We ran HISS+SOC on K2PbCl6 (P-3m1) and found that its volume per atom is 30.6 Å³ per atom.
When Co3Ni (Pm-3m, #221) is calculated with PBEsol, the volume per atom is 10.4 Å³ per atom.
When Sr2CuIn3 (Cm) is calculated with LDA, the N(E) within ~0.2 eV of E_F is 0.572 states/eV per atom.
We ran MACE-MPA-0 (machine-learned potential) on Ga2In3P4Sb (Cm, #8) (shear strain of +2.25% between the [100] and [010] directions) and found that its minimum optical phonon frequency ω_min at the Γ point (imaginary modes negative) is 59.05 1/cm.